DFT results

crystal, symmetry, system, method, remark, result
zinc-blende GaP, F-43m, "Mg on Ga's site, in its lowest form at each charge", DD-r2SCAN, not checked against measurements, "triply degenerate eigenvalue of the elastic dipole tensor (q = -1, EF = Ev, > 0 for dilatation of the crystal) 4.0 eV"
3C-SiC, F-43m, "Au on Si's site, in its lowest form at each charge", HSE06, the spin is unsure; not checked against measurements, "triply degenerate eigenvalue of the elastic dipole tensor (q = 0, > 0 for dilatation of the crystal) 12.4 eV"